With r²SCAN on HSE06 geometries, we obtain for a gallium monovacancy in indium gallium zinc oxide (InGaZnO₄) (space group P2/m) (Ga and Zn ordered in rows, charge 0, spin 1/2, about C1 symmetry, nucleus: Ga with 4 O at 1.78 to 1.89 Å, 4.01 Å from the atom with the most spin) (remark: the state is in doubt) a nuclear quadrupole coupling constant (NQCC) of gallium-69 of -22.6 MHz and a ∫(ρ↑ − ρ↓) dV over the atom's Voronoi cell of 0.000 electrons.
With r²SCAN on HSE06 geometries, we obtain for an interstitial titanium atom in hexagonal GaN (charge +2, spin 1, about C3v symmetry, nucleus: Ga with 4 N at 1.90 to 2.03 Å and 1 Ti at 2.65 Å, 2.65 Å from the atom with the most spin, mean of 3 alike) (remark: the sign means little, as η is near 1) a nuclear quadrupole coupling constant (NQCC) of gallium-69 of 27.7 MHz.
Calculations on a germanium–vacancy defect pair (Ge_Ga–V_Ga) in β-Ga₂O₃ (charge 0, spin 1, on the Ga site with 4 O at a mean 1.84 Å and the Ga site with 4 O at a mean 1.84 Å, about C2h symmetry, nucleus: Ga with 6 O at 1.92 to 2.11 Å, 3.47 Å from the atom with the most spin, mean of 2 alike) with DFT-HSE06 yield a nuclear quadrupole coupling constant (NQCC) of gallium-69 of 13.0 MHz, an EFG asymmetry parameter η of 0.05 and a ∫(ρ↑ − ρ↓) dV over the atom's Voronoi cell of -0.001 electrons.
With PBEsol on HSE06 geometries, we obtain for a gallium-for-aluminum substitution in sapphire (Al₂O₃) (charge -1, spin 1/2, about C3 symmetry, nucleus: Ga with 6 O at 2.00 to 2.26 Å, part of the defect and with the most spin) (remark: this charge is never the stable one) a nuclear quadrupole coupling constant (NQCC) of gallium-69 of 20.1 MHz and a ∫(ρ↑ − ρ↓) dV over the atom's Voronoi cell of 0.379 electrons.